Calculated properties

formula	symmetry	functional	density of states within about 0.4 eV of the Fermi level [states/eV per atom]
TaNb3O8	Immm	optPBE-vdW	0.349